Computed values

formula	symmetry	case	method	remark	E_surf [J/m2]
Fr2NiCl6	Fm-3m	(110) surface, 10.9 Å film	HISS+SOC	doubtful: it includes the strain energy of another functional's geometry	0.10